Calculated properties

According to SevenNet-l3i5 (machine-learned potential), TiVCN (R3̄m, no. 166) has a formation energy of -1.0 eV per atom. At the MS2 level, Zn₃LiBa₄Ge₄ (I4̄2m, no. 121) (remark: doubtful: it includes the strain energy of another functional's geometry) shows a formation energy of -0.5 eV per atom. According to r2SCAN, AlFe₂La (R3̄m, no. 166) has a formation energy of 0.0 eV per atom. At the MACE-MPA-0 (machine-learned potential) level, Sn₂Li₂BrCl₅ (P1, no. 1) shows a formation energy of -1.4 eV per atom. At the HSE06 level, In3GaAl2N6 (P3m1) shows a formation energy of -0.4 eV per atom. At the HSE06 level, AlZnPt₂ (P4/mmm, no. 123) shows a formation energy of -0.9 eV per atom. According to PBEsol, CoRhReSi (F4̄3m, no. 216) has a formation energy of 0.1 eV per atom. According to MACE-MPA-0 (machine-learned potential), VMo3Ru4 (P-6m2) has a formation energy of 0.0 eV per atom. According to AM05, AlHf₂TaB₈ (P6/mmm, no. 191) has a formation energy of -0.7 eV per atom. According to HSE06, VNb₂Ta₂N₅ (P6̄m2, no. 187) (remark: doubtful: it includes the strain energy of another functional's geometry) has a formation energy of -1.3 eV per atom. According to HSE06, half-Heusler MgCuSb (F4̄3m, no. 216) has a formation energy of -0.4 eV per atom. According to r2SCAN, SnHgF₆ (R3̄, no. 148) has a formation energy of -2.3 eV per atom.